crystal & space group & method & frequency of the lowest Γ-point optical mode (negative values denote imaginary frequencies) [1/cm] \\
\hline
alpha-lithium gallate & No. 166 & PBE+D3(BJ) & 218.7 \\